Calculated properties

r2SCAN gives tetragonal SrCu$_{2}$O$_{2}$ in I4$_{1}$/amd, no. 141 (uniaxially strained by +2% along [001], zero transverse strain) an E$_{strain}$ of 3.338 meV atom⁻¹ and a longitudinal stress in uniaxial tension (+) or compression (−) of 3.800 GPa.
PBEsol+D3(BJ) gives RbCd4P2As in R-3m (+1.5% biaxial strain in the (0001) plane) an E$_{strain}$ of 3.917 meV atom⁻¹ and an average in-plane normal stress (+ tensile, − compressive) of 1.677 GPa.
MS2 predicts that rhombohedral ordered Sn$_{0.125}$Si$_{0.875}$ in R3, no. 146 (+4.5% biaxial strain parallel to (0001)) has an E$_{strain}$ of 39.00 meV atom⁻¹ and an average in-plane normal stress (+ tensile, − compressive) of 6.746 GPa.
non-SCC DFTB (tight binding) predicts that orthorhombic SiO$_{2}$ in Ibam, no. 72 (-2.4% [100] uniaxial strain) has an E$_{strain}$ of 1.109 meV atom⁻¹ and a longitudinal stress in uniaxial tension (+) or compression (−) of -1.149 GPa.
r2SCAN gives chalcopyrite AgGaTe$_{2}$ (+1.5% biaxial strain parallel to (110)) an E$_{strain}$ of 3.332 meV atom⁻¹ and an average in-plane normal stress (+ tensile, − compressive) of 1.148 GPa.
SG4 predicts that SbNbO4 in Cmc21 (+0.8% biaxial strain in the (001) plane) has an E$_{strain}$ of 1.023 meV atom⁻¹ and an average in-plane normal stress (+ tensile, − compressive) of 1.715 GPa.
LDA gives tetragonal BSi$_{2}$As in I$\bar{4}$2d, no. 122 (+0.5% biaxial strain parallel to (100)) an E$_{strain}$ of 0.530 meV atom⁻¹ and an average in-plane normal stress (+ tensile, − compressive) of 1.102 GPa.
PET-OMat-S (machine-learned potential) gives InGa3AsSb3 in R3m (-4.5% biaxial strain in the (0001) plane, other dimensions held) an E$_{strain}$ of 43.90 meV atom⁻¹ and an average in-plane normal stress (+ tensile, − compressive) of -5.703 GPa.
PBEsol predicts that rhombohedral AuIrS$_{2}$ in R$\bar{3}$m, no. 166 (-2% [0001] uniaxial strain) has an E$_{strain}$ of 6.058 meV atom⁻¹ and a longitudinal stress in uniaxial tension (+) or compression (−) of -5.113 GPa.
PBEsol gives ScIn3AlN5 in R3m (+2% uniaxial strain along [1-100]) an E$_{strain}$ of 2.739 meV atom⁻¹ and a longitudinal stress in uniaxial tension (+) or compression (−) of 3.126 GPa.
LDA gives Mg4SSe3 in Pm-3m (-1.5% uniaxial strain along [001], other dimensions held) an E$_{strain}$ of 2.089 meV atom⁻¹ and a longitudinal stress in uniaxial tension (+) or compression (−) of -2.328 GPa.
GFN1-xTB (tight binding) predicts that 3R-WS$_{2}$ (-1.2% [1$\bar{1}$00] uniaxial strain) (remark: doubtful: it relaxed to a cell whose proportions differ from the given one's by over 8%) has an E$_{strain}$ of 1.532 meV atom⁻¹ and a longitudinal stress in uniaxial tension (+) or compression (−) of -2.452 GPa.
MACE-MPA-0 (machine-learned potential) gives GeS2 in I-42d (+2.4% uniaxial strain along [110]) an E$_{strain}$ of 0.954 meV atom⁻¹ and a longitudinal stress in uniaxial tension (+) or compression (−) of 0.507 GPa.
LDA gives tetragonal Ge$_{2}$Si in I4$_{1}$/amd, no. 141 (+2% biaxial strain parallel to (110)) an E$_{strain}$ of 7.581 meV atom⁻¹ and an average in-plane normal stress (+ tensile, − compressive) of 2.776 GPa.
PBEsol predicts that cubic ScRhZn$_{4}$ in F$\bar{4}$3m, no. 216 (+2.4% [001] uniaxial strain) has an E$_{strain}$ of 5.254 meV atom⁻¹ and a longitudinal stress in uniaxial tension (+) or compression (−) of 4.910 GPa.
PET-OMat-S (machine-learned potential) predicts that VFeSb in F-43m (+1% uniaxial strain along [001]) has an E$_{strain}$ of 1.141 meV atom⁻¹ and a longitudinal stress in uniaxial tension (+) or compression (−) of 2.301 GPa.
SevenNet-l3i5 (machine-learned potential) predicts that tetragonal BaPdZn$_{2}$Si in I4mm, no. 107 (applied [110]–[001] shear of +3%) has an E$_{strain}$ of 1.735 meV atom⁻¹ and a shearing stress of 0.865 GPa.
HSE06 predicts that BaLuO6I in P312 (+3% biaxial strain in the (0001) plane, other dimensions held) (remark: doubtful: two programs disagree under PBEsol) has an E$_{strain}$ of 23.51 meV atom⁻¹.
AM05 predicts that orthorhombic K$_{2}$Li$_{2}$TiSe$_{4}$ in C222, no. 21 (applied [100]–[001] shear of +0.75%) has an E$_{strain}$ of 0.053 meV atom⁻¹ and a shearing stress of 0.086 GPa.
MACE-MPA-0 (machine-learned potential) predicts that hexagonal ordered Si$_{0.5}$Sn$_{0.5}$ in P$\bar{6}$m2, no. 187 (+1.6% biaxial (0001) strain at constant perpendicular cell length) has an E$_{strain}$ of 5.439 meV atom⁻¹ and an average in-plane normal stress (+ tensile, − compressive) of 1.877 GPa.
HSE06 gives cubic Cu$_{3}$AsS$_{4}$ in P$\bar{4}$3m, no. 215 (+1% [110] uniaxial strain) an E$_{strain}$ of 0.508 meV atom⁻¹ and a longitudinal stress in uniaxial tension (+) or compression (−) of 0.887 GPa.
r2SCAN+D3(BJ)+SOC predicts that rhombohedral Cd$_{3}$HgSb$_{4}$As$_{4}$ in R3m, no. 160 (+4.5% biaxial strain parallel to (0001)) (remark: doubtful) has an E$_{strain}$ of 24.07 meV atom⁻¹.
GFN1-xTB (tight binding) predicts that trigonal In$_{2}$Ga$_{2}$As$_{3}$Sb in P3m1, no. 156 (-0.5% biaxial strain parallel to (0001)) has an E$_{strain}$ of 0.372 meV atom⁻¹ and an average in-plane normal stress (+ tensile, − compressive) of -0.463 GPa.
PET-OMat-S+D3(BJ) (machine-learned potential) gives GaAl3BP5 in R3m (-2% biaxial strain in the (0001) plane) an E$_{strain}$ of 9.274 meV atom⁻¹ and an average in-plane normal stress (+ tensile, − compressive) of -4.069 GPa.